According to r2SCAN+rVV10, the band of the umbrella of CH3 bonded to Si (2 modes per cell) at the reacting site after the step O-H* + SiMe3(OEt) → O-SiMe2(OEt)* + CH4 on (101) surface of α-cristobalite SiO₂ with 4.9 Q³ silanols/nm² (slab model with a cell area of 1.6 nm²) (remark: not checked against measurements; the product may have lower forms) has an infrared intensity (per cell, field normal to the surface) of 41 km/mol.